Calculated properties

Crystal	Case	Functional	Remark	Result
C2H4 on clean hexagonal La2O3(0001)	coverage 0.83 per nm², intact	r2SCAN+rVV10	-	deformation energy of the surface 0.02 eV; deformation energy of the adsorbate 0.00 eV; interaction energy of the deformed adsorbate and surface -0.41 eV; nonlocal dispersion term of the adsorption energy -0.17 eV; zero-point energy change on adsorption 0.04 eV; highest harmonic wavenumber of the adsorbate 3225 cm-1
N2 on the bare platinum (111) surface	coverage 0.94 per nm², intact	r2SCAN+rVV10	-	deformation energy of the surface 0.11 eV; deformation energy of the adsorbate 0.01 eV; interaction energy of the deformed adsorbate and surface -0.50 eV; nonlocal dispersion term of the adsorption energy -0.16 eV; zero-point energy change on adsorption 0.06 eV; highest harmonic wavenumber of the adsorbate 2280 cm-1
CF2 on fluorinated α-Al2O3(0001), terminal F density 5.1 nm⁻², bridging F density 5.1 nm⁻²	coverage 0.73 per nm², intact	r2SCAN+rVV10	-	deformation energy of the surface 0.57 eV; deformation energy of the adsorbate 0.09 eV; interaction energy of the deformed adsorbate and surface -1.77 eV; nonlocal dispersion term of the adsorption energy -0.18 eV; zero-point energy change on adsorption 0.09 eV; highest harmonic wavenumber of the adsorbate 1354 cm-1
MoOCl4 on clean monoclinic HfO2(-111)	coverage 0.76 per nm², intact	r2SCAN+rVV10	-	deformation energy of the surface 2.10 eV; deformation energy of the adsorbate 2.63 eV; interaction energy of the deformed adsorbate and surface -7.84 eV; nonlocal dispersion term of the adsorption energy -0.60 eV; zero-point energy change on adsorption 0.03 eV; highest harmonic wavenumber of the adsorbate 1020 cm-1
SiF4 adsorbed on a free monolayer of MoS2, with one top S in 16 missing	coverage 0.72 per nm², intact	r2SCAN+rVV10	-	deformation energy of the surface 0.00 eV; deformation energy of the adsorbate 0.00 eV; interaction energy of the deformed adsorbate and surface -0.27 eV; nonlocal dispersion term of the adsorption energy -0.19 eV; zero-point energy change on adsorption 0.01 eV; highest harmonic wavenumber of the adsorbate 1021 cm-1
EtSH adsorbed on Ge(110), with one H on each top Ge atom	coverage 0.74 per nm², intact	r2SCAN+rVV10	-	deformation energy of the surface 0.00 eV; deformation energy of the adsorbate 0.00 eV; interaction energy of the deformed adsorbate and surface -0.29 eV; nonlocal dispersion term of the adsorption energy -0.18 eV
HNMe2 + clean GaSb(110) adsorption system	coverage 0.63 per nm², intact	r2SCAN+rVV10	-	deformation energy of the surface 0.22 eV; deformation energy of the adsorbate 0.04 eV; interaction energy of the deformed adsorbate and surface -1.66 eV; nonlocal dispersion term of the adsorption energy -0.27 eV
B2H6 on Si(111) whose top Si atoms each carry one Cl	coverage 0.87 per nm², intact	r2SCAN+rVV10	-	deformation energy of the surface 0.00 eV; deformation energy of the adsorbate 0.00 eV; interaction energy of the deformed adsorbate and surface -0.19 eV; nonlocal dispersion term of the adsorption energy -0.13 eV
PH3 on the bare gold (111) surface	coverage 0.86 per nm², intact	r2SCAN+rVV10	the real surface's reconstruction is left out	deformation energy of the surface 0.06 eV; deformation energy of the adsorbate 0.08 eV; interaction energy of the deformed adsorbate and surface -1.08 eV; nonlocal dispersion term of the adsorption energy -0.25 eV; zero-point energy change on adsorption 0.08 eV; highest harmonic wavenumber of the adsorbate 2454 cm-1
acetylacetone (enol) adsorbed on α-cristobalite SiO2(101) with 4.9 Si-H per nm²	coverage 0.61 per nm², intact	r2SCAN+rVV10	at best metastable, as a reacted form is lower in r2SCAN+rVV10	deformation energy of the surface 0.02 eV; deformation energy of the adsorbate 0.01 eV; interaction energy of the deformed adsorbate and surface -0.46 eV; nonlocal dispersion term of the adsorption energy -0.30 eV
WF6 adsorbed on bare 4H-SiC(11-20)	coverage 0.93 per nm², intact	r2SCAN+rVV10	partly dissociated, with a bond stretched by over 18%; the gap nearly closes, so it's sensitive to the cell and method; at best metastable, as a reacted form is lower in r2SCAN+rVV10	deformation energy of the surface 1.06 eV; deformation energy of the adsorbate 5.57 eV; interaction energy of the deformed adsorbate and surface -9.50 eV; nonlocal dispersion term of the adsorption energy -0.45 eV
iPrOH adsorbed on hydroxylated bixbyite In2O3(111), with 3.4 bridging OH per nm²	coverage 0.56 per nm², intact	r2SCAN+rVV10	-	deformation energy of the surface 0.23 eV; deformation energy of the adsorbate 0.09 eV; interaction energy of the deformed adsorbate and surface -1.64 eV; nonlocal dispersion term of the adsorption energy -0.34 eV
SiHMe3 adsorbed on bare Al(111)	coverage 0.91 per nm², intact	r2SCAN+rVV10	-	deformation energy of the surface 0.00 eV; deformation energy of the adsorbate 0.04 eV; interaction energy of the deformed adsorbate and surface -0.43 eV; nonlocal dispersion term of the adsorption energy -0.26 eV
H2O2 adsorbate on a clean wurtzite ZnO(10-10) slab	coverage 0.75 per nm², intact	r2SCAN+rVV10	-	deformation energy of the surface 0.61 eV; deformation energy of the adsorbate 0.53 eV; interaction energy of the deformed adsorbate and surface -2.73 eV; nonlocal dispersion term of the adsorption energy -0.19 eV; zero-point energy change on adsorption 0.04 eV; highest harmonic wavenumber of the adsorbate 2582 cm-1
Zr(NEtMe)4 adsorbed on Si0.5Ge0.5(100), with OH on each dimer's Si and H on its Ge, on alternate sides of the row	coverage 0.41 per nm², intact	r2SCAN+rVV10	one random arrangement of the alloy; at best metastable, as a reacted form is lower in r2SCAN+rVV10	deformation energy of the surface 0.24 eV; deformation energy of the adsorbate 0.40 eV; interaction energy of the deformed adsorbate and surface -1.73 eV; nonlocal dispersion term of the adsorption energy -0.72 eV
SiH2(NHtBu)2 adsorbed on bare GaAs(110)	coverage 0.55 per nm², intact	r2SCAN+rVV10	-	deformation energy of the surface 0.45 eV; deformation energy of the adsorbate 0.46 eV; interaction energy of the deformed adsorbate and surface -2.10 eV; nonlocal dispersion term of the adsorption energy -0.62 eV
Zr(NEtMe)4 adsorbed on a free monolayer of h-BN	coverage 0.74 per nm², intact	r2SCAN+rVV10	-	deformation energy of the surface 0.01 eV; deformation energy of the adsorbate 0.12 eV; interaction energy of the deformed adsorbate and surface -0.89 eV; nonlocal dispersion term of the adsorption energy -0.64 eV
EtOH adsorbed on hydroxylated MgO(111), with 13.1 bridging OH per nm²	coverage 1.09 per nm², intact	r2SCAN+rVV10	-	deformation energy of the surface 0.20 eV; deformation energy of the adsorbate 0.03 eV; interaction energy of the deformed adsorbate and surface -0.88 eV; nonlocal dispersion term of the adsorption energy -0.19 eV
pyridine adsorbed on AlN(0001), with three F for every four top Al atoms	coverage 1.00 per nm², intact	r2SCAN+rVV10	the slab has an unscreened polarization field; a bond of the surface opens	deformation energy of the surface 1.11 eV; deformation energy of the adsorbate 0.05 eV; interaction energy of the deformed adsorbate and surface -3.59 eV; nonlocal dispersion term of the adsorption energy -0.32 eV
SiI4 adsorbed on bare cubic TaN(100), distorted	coverage 0.65 per nm², intact	r2SCAN+rVV10	partly dissociated, with a bond stretched by over 18%; the thin slab distorts; the surface is metastable, as it has a lower form; at best metastable, as a reacted form is lower in r2SCAN+rVV10	deformation energy of the surface 1.08 eV; deformation energy of the adsorbate 4.62 eV; interaction energy of the deformed adsorbate and surface -10.88 eV; nonlocal dispersion term of the adsorption energy -0.97 eV; zero-point energy change on adsorption -0.01 eV; highest harmonic wavenumber of the adsorbate 693 cm-1
Zr(NEtMe)4 adsorbed on bare InP(110)	coverage 0.51 per nm², intact	r2SCAN+rVV10	-	deformation energy of the surface 0.49 eV; deformation energy of the adsorbate 1.37 eV; interaction energy of the deformed adsorbate and surface -4.02 eV; nonlocal dispersion term of the adsorption energy -1.01 eV
SiMe3(NMe2) adsorbed on bare Ru(10-10)	coverage 1.09 per nm², intact	r2SCAN+rVV10	at best metastable, as a reacted form is lower in r2SCAN+rVV10	deformation energy of the surface 0.06 eV; deformation energy of the adsorbate 0.28 eV; interaction energy of the deformed adsorbate and surface -2.28 eV; nonlocal dispersion term of the adsorption energy -0.78 eV
acetylacetone (enol) adsorbed on β-Si3N4(0001) with 6.0 Si-H and 6.0 NH per nm²	coverage 0.67 per nm², intact	r2SCAN+rVV10	-	deformation energy of the surface 0.02 eV; deformation energy of the adsorbate 0.01 eV; interaction energy of the deformed adsorbate and surface -0.60 eV; nonlocal dispersion term of the adsorption energy -0.32 eV
GeH4 adsorbed on fluorinated bixbyite Y2O3(111), with 3.1 bridging F per nm²	coverage 0.52 per nm², intact	r2SCAN+rVV10	-	deformation energy of the surface 0.01 eV; deformation energy of the adsorbate 0.00 eV; interaction energy of the deformed adsorbate and surface -0.47 eV; nonlocal dispersion term of the adsorption energy -0.19 eV; zero-point energy change on adsorption 0.04 eV; highest harmonic wavenumber of the adsorbate 2197 cm-1
ZnEt2 adsorbed on bare zinc-blende ZnS(110)	coverage 0.82 per nm², intact	r2SCAN+rVV10	-	deformation energy of the surface 0.36 eV; deformation energy of the adsorbate 0.56 eV; interaction energy of the deformed adsorbate and surface -2.01 eV; nonlocal dispersion term of the adsorption energy -0.47 eV
TaCl5 adsorbed on hydroxylated β-Ga2O3(010), with 5.8 terminal OH and 5.8 bridging OH per nm²	coverage 0.73 per nm², intact	r2SCAN+rVV10	a bond of the surface opens	deformation energy of the surface 2.77 eV; deformation energy of the adsorbate 1.46 eV; interaction energy of the deformed adsorbate and surface -6.48 eV; nonlocal dispersion term of the adsorption energy -0.54 eV; zero-point energy change on adsorption 0.02 eV; highest harmonic wavenumber of the adsorbate 380 cm-1
MoO2Cl2 on GaN(0001) with one in four top Ga atoms left bare and the other three H-capped	coverage 0.95 per nm², intact	r2SCAN+rVV10	the slab has an unscreened polarization field; at best metastable, as a reacted form is lower in r2SCAN+rVV10; a bond of the surface opens	deformation energy of the surface 0.76 eV; deformation energy of the adsorbate 0.59 eV; interaction energy of the deformed adsorbate and surface -3.17 eV; nonlocal dispersion term of the adsorption energy -0.44 eV; zero-point energy change on adsorption 0.03 eV; highest harmonic wavenumber of the adsorbate 922 cm-1
SiMe4 adsorbed on fluorinated rutile TiO2(110), with 5.2 terminal F and 5.2 bridging F per nm²	coverage 0.87 per nm², intact	r2SCAN+rVV10	the surface is metastable, as it has a lower form	deformation energy of the surface 0.00 eV; deformation energy of the adsorbate 0.00 eV; interaction energy of the deformed adsorbate and surface -0.36 eV; nonlocal dispersion term of the adsorption energy -0.28 eV